Computed values

GGA-PBEsol gives In5Al3O12 in P1, no. 1 an electron effective mass of 0.20 m_e.
GGA-PBEsol gives lutetium niobate in P2/c, no. 13 an electron effective mass of 2.36 m_e.
PBE+D3 predicts that MgGeCS in Pmm2, no. 25 has an electron effective mass of 0.38 m_e.
PBE+D3(BJ) gives ZrHf2S6 in C2/m, no. 12 (remark: doubtful) an electron effective mass of 0.58 m_e.
GGA-PBE predicts that InScO3 in C2/m, no. 12 has an electron effective mass of 0.42 m_e.
PBE+D3(BJ) predicts that selenium in P3121, no. 152 has an electron effective mass of 0.10 m_e.
LDA predicts that Al2ZnMg2Si3N8 in Pm, no. 6 has an electron effective mass of 0.44 m_e.
LDA predicts that InAl2ScN4 in Pmmm, no. 47 has an electron effective mass of 0.34 m_e.
r²SCAN gives TlBiSeTe in R3m an electron effective mass of 0.12 m_e.
PBE+D3(BJ) gives a sheet of W2Se3Te in C2/m (2 layers) an electron effective mass of 0.61 m_e.
GGA-PBE gives Al2Sc2InYN6 in C2, no. 5 (remark: doubtful) an electron effective mass of 0.52 m_e.
GGA-PBE gives scandium niobate in Cmc21, no. 36 (remark: doubtful) an electron effective mass of 1.54 m_e.
r²SCAN gives CdSO4 in Cmcm an electron effective mass of 0.44 m_e.
GGA-PBE gives MgZn3Si4O12 in C2 an electron effective mass of 0.43 m_e.
GGA-PBE predicts that GaAlB2P4 in P-42m, no. 111 has an electron effective mass of 0.33 m_e.
GGA-PBE gives SnZrSr2O6 in P4/mbm, no. 127 an electron effective mass of 0.38 m_e.
GGA-PBE gives Li2AlBS4 in I-4 an electron effective mass of 0.46 m_e.
r2SCAN+D3(BJ) gives SnSiS2Se2 in Pm, no. 6 an electron effective mass of 0.26 m_e.
WC gives Ga3InP4 in Cm, no. 8 an electron effective mass of 0.10 m_e.
r2SCAN+D3(BJ)-ATM gives CdMgCl4 in C2/m an electron effective mass of 0.47 m_e.
GGA-PBE gives TiC2O6 in C222, no. 21 an electron effective mass of 1.95 m_e.
GGA-PBEsol predicts that Al4GaP4As in R3m, no. 160 has an electron effective mass of 0.33 m_e.
r²SCAN predicts that La4HfZr3O14 in R-3m has an electron effective mass of 1.10 m_e.
GGA-PBEsol predicts that GeHfN2O in Cm, no. 8 has an electron effective mass of 0.56 m_e.
GGA-PBE gives ZnMgGe2O6 in Cm, no. 8 an electron effective mass of 0.29 m_e.
vdW-DF-C09 predicts that Al5GaPSb4As in Pm, no. 6 has an electron effective mass of 0.12 m_e.
r2SCAN+rVV10+SOC gives Ge2SSe in P21/m, no. 11 an electron effective mass of 0.31 m_e.
optB88-vdW gives Sn4S5Se3 in Cm, no. 8 (remark: doubtful) an electron effective mass of 0.33 m_e.
r²SCAN predicts that AuRbCl3 in C2/m, no. 12 has an electron effective mass of 0.35 m_e.
LDA gives B1 calcium selenide an electron effective mass of 0.35 m_e.
vdW-DF-cx gives Sb4AsTe4Br in Cm, no. 8 (remark: doubtful: the gap is so narrow that the bands may be inverted) an electron effective mass of 0.22 m_e.
r²SCAN gives sodium antimonite in C2/c, no. 15 an electron effective mass of 0.45 m_e.